According to DFT-PBEsol, HfSi (Fm3̄m) has a density of states within about 0.2 eV of the Fermi level of 0.275 states/eV per atom, a mean Fermi velocity of 4.466 10⁵ m/s, a shear modulus (Hill average) of 46.59 GPa, a Young's modulus (Hill average) of 124.6 GPa, an elastic constant C11 of 306.2 GPa and an elastic constant C12 of 38.62 GPa.